First-principles data

Nb2 Ni1 S6 [C2/m] was studied in r²SCAN+rVV10, where its average volume per atom equals 19.0 Å3/atom.

Ti4NbN2 [R-3m] was studied in r2SCAN, where its reflectance at 450 nm equals 50 %, its reflectance at 550 nm equals 52 %, its reflectance at 633 nm equals 53 % and its reflectance at 650 nm equals 54 %.

NbNiGa [P-6m2] was studied in r2SCAN, where its shortest Ni–Ga distance equals 2.40 Å and its shortest Nb–Ni distance equals 2.79 Å.

Within r2SCAN, LiBaIrF6 [P312] is found to have a r2SCAN-calculated gap in the absence of spin-orbit effects of 3.06 eV.

Within r2SCAN, Hf1 Mn2 [P6₃/mmc] is found to have a number of 5d electrons per hafnium atom in filled states of 3.2, an occupied Hf 5d band centre relative to E_F of -1.85 eV, a number of 3d electrons per manganese atom in filled states of 5.7 and an occupied Mn 3d band centre relative to E_F of -2.69 eV.

When ZrO2 (phase not stated) is measured, the refractive index is 2.16 (at 589.3 nm, average over directions), the electronic permittivity is 4.8 (from refractive index squared) and the size of the birefringence is 0.07. Within r²SCAN shifted to the HSE06 gap, orthorhombic-I ZrO₂ is found to have a RI (long-wavelength limit) of 2.12, a high-frequency relative permittivity of 4.49, an index of refraction n for 589 nm light of 2.16, a static electronic birefringence of 0.069, a double refraction for 589 nm light of 0.075 and an Abbe number of 39.

Co1 O6 Si2 Zn1 [C2/c] was studied in r²SCAN+U, where its number of 3d electrons per zinc atom in filled states equals 9.9, its barycentre of the filled part of the Zn 3d band referenced to the valence band edge E_v equals -4.80 eV, its number of 3d electrons per cobalt atom in filled states equals 7.2, its barycentre of the filled part of the Co 3d band referenced to the valence band edge E_v equals -2.23 eV, its number of 3p electrons per silicon atom in filled states equals 0.9 and its barycentre of the filled part of the Si 3p band referenced to the valence band edge E_v equals -5.31 eV.

Al2 Cu3 Pt3 [Pmmm] was studied in r2SCAN, where its σ_abs/V for a small spherical nanoparticle in water at λ = 400–700 nm equals 18 μm²/μm³ and its σ_abs/V for a small spherical nanoparticle in water at λ = 700–1350 nm equals 4.2 μm²/μm³.

C1 N1 Pt2 V4 [P-3m1] was studied in r2SCAN, where its width of the energy range where the principal components of Re ε differ in sign equals 0.00 eV and its average imaginary part of the interband relative permittivity (800–2500 nm) equals 47.

B1 Ba1 Ga1 O4 [Pccn] was studied in HSE06, where its calculated E_g equals 5.77 eV.

Within r2SCAN, Ca2 Mo1 N3 [C2/c] is found to have a worst-axis resistivity scaling figure of merit ρ_0 × λ of 163 ×10⁻¹⁶ Ω m².

Within r2SCAN, Pb1 Yb1 [P4/mmm] is found to have a V_zz at the Pb nucleus of -46.3 ×10²¹ V/m² and a η_Q(Pb) of 0.00.

Within r2SCAN, Ba3 Ir1 Mg1 O9 Ru1 [P-3m1] is found to have a Pugh ratio (K/G) of 1.98, a longitudinal speed of sound of 5.25 km s⁻¹, a transverse speed of sound of 2.88 km s⁻¹, a mean sound velocity v_m of 3.21 km s⁻¹, a T_D of 400 K and a minimum lattice thermal conductivity κ_min of 1.1 W/m-K.

Within r²SCAN shifted to the HSE06 gap, Ag2 Ba1 S4 Ti1 [I222] is found to have a calculated absorption onset relative to the band gap of 0.02 eV, a photon energy at which the direct absorption coefficient reaches 10 μm⁻¹ of 2.44 eV, a direct optical absorption coefficient α at λ = 589 nm of 4.6 per μm and a theoretical maximum power conversion efficiency of a 0.5 μm thick solar cell from direct absorption of 31.3 %.

Fr2CrI4 [I4/mmm] was studied in r²SCAN+U+rVV10, where its formation enthalpy equals -1.24 eV/atom.

Within r2SCAN, Al6 Hf1 Sc1 [P4/mmm] is found to have a reflectance at 450 nm of 56 %, a reflectance at 550 nm of 56 %, a reflectance at 633 nm of 49 % and a reflectance at 650 nm of 48 %.

Ag1 S3 Sn1 Y1 [Pnma] was studied in r2SCAN, where its electron effective mass m* equals 0.76 m₀.

Within r2SCAN, Ti11Ni4Zn9 [Cmmm] is found to have an average Ti Bader charge of 1.18 e, an average Ni Bader charge of -1.36 e and an average Zn Bader charge of -0.84 e.

Within r2SCAN, Zr2NiAu3Al2 [P3m1] is found to have an average volume per atom of 17.5 Å3/atom.

Within r²SCAN+rVV10, Ag1 Ca1 Se4 Sn2 [P2/m] is found to have a plasma frequency ω_p of 2.69 eV, a v_F,rms of 5.50 ×10⁵ m/s, a ρλ of 40.1 ×10⁻¹⁶ Ω m², a min. plasma freq. of 2.42 eV, a maximum plasma frequency of 2.92 eV and a ρλ product along the best axis of 37.7 ×10⁻¹⁶ Ω m².

Within r²SCAN+U, CaFeO3 [R-3c] is found to have a magnetization M of 0.80 μ_B/atom.

Au1 Ir2 Nb2 [P4/mbm] was studied in r2SCAN, where its CIELAB lightness equals 78, its CIELAB a* equals 0.00, its CIELAB b* equals 0.00 and its CIE 1976 a,b chroma equals 1.

Within r²SCAN+rVV10 shifted to the HSE06 gap, C₁₇H₉Cl₂NO₃Zn [P-1] is found to have a calculated absorption onset relative to the band gap of 0.16 eV, a photon energy at which the direct absorption coefficient reaches 10 μm⁻¹ of 2.39 eV, a direct optical absorption coefficient α at λ = 589 nm of 0.00 per μm and a theoretical maximum power conversion efficiency of a 0.5 μm thick solar cell from direct absorption of 13.6 %.

B2 F2 O3 Pb1 [P31m] was studied in r2SCAN, where its V_zz at the O nucleus equals 8.68 ×10²¹ V/m², its η_Q(O) equals 0.99, its magnitude of the O quadrupole coupling constant equals 5.37 MHz, its highest O NQR frequency equals 1.42 MHz, its V_zz at the F nucleus equals 14.0 ×10²¹ V/m² and its η_Q(F) equals 0.00.